Simulation summary

We ran r²SCAN on CaLaPuN$_{3}$ (space group P2$_{1}$/m, #11) and found that its nearest-neighbour bond length d(Pu–N) is 2.34 Å, its nearest-neighbour bond length d(La–N) is 2.47 Å and its nearest-neighbour bond length d(Ca–N) is 2.55 Å.

When CuMg$_{6}$CoO$_{8}$ (space group P4/mmm, #123) is calculated with r2SCAN+U, the nearest-neighbour bond length d(Mg–O) is 2.08 Å, the nearest-neighbour bond length d(Cu–O) is 2.09 Å and the nearest-neighbour bond length d(Co–O) is 2.11 Å.

When Ca$_{3}$Ni$_{4}$Si$_{4}$ (space group Immm, #71) is calculated with r²SCAN, the nearest-neighbour bond length d(Ni–Si) is 2.29 Å, the nearest-neighbour bond length d(Ca–Si) is 3.02 Å and the nearest-neighbour bond length d(Ca–Ni) is 3.03 Å.

We ran r2SCAN+rVV10 on PuHfCl$_{6}$ (space group C2/m, #12) and found that its nearest-neighbour bond length d(Hf–Cl) is 2.46 Å and its nearest-neighbour bond length d(Pu–Cl) is 2.79 Å.

When Ti$_{4}$MoTe$_{4}$ (space group I4/m, #87) is calculated with r²SCAN, the nearest-neighbour Ti–Ti distance is 2.79 Å, the nearest-neighbour bond length d(Ti–Mo) is 2.83 Å and the nearest-neighbour bond length d(Ti–Te) is 2.85 Å.

We ran r²SCAN on Cu3Au-type Zr$_{3}$In and found that its nearest-neighbour bond length d(Zr–In) is 3.16 Å and its nearest-neighbour Zr–Zr distance is 3.16 Å.

We ran r²SCAN on BaSr$_{3}$Ca$_{4}$ (space group Pmn2$_{1}$, #31) and found that its nearest-neighbour bond length d(Sr–Ca) is 4.05 Å, its nearest-neighbour Ca–Ca distance is 4.07 Å and its nearest-neighbour bond length d(Ba–Ca) is 4.08 Å.

When K$_{2}$Bi(CO$_{3}$)(PO$_{4}$) (space group P2$_{1}$/m, #11) is calculated with r²SCAN, the nearest-neighbour bond length d(C–O) is 1.24 Å, the nearest-neighbour bond length d(P–O) is 1.52 Å, the nearest-neighbour bond length d(Bi–O) is 2.24 Å and the nearest-neighbour bond length d(K–O) is 2.63 Å.